Au3AgPd4V4 (space group C2) by GGA-PBEsol (remark: doubtful) => electronic density of states near the Fermi level (within about 0.4 eV) 0.797 states/eV per atom, maximum local spin moment 0.753 μ_B
Mo5Ge3 (space group I4/mcm), +1.5% uniaxial strain along [001], other dimensions held by r²SCAN => electronic density of states near the Fermi level (within about 0.4 eV) 0.658 states/eV per atom, ΔE vs. the undeformed cell 3.797 meV atom⁻¹, uniaxial stress (+ tensile, − compressive) 5.219 GPa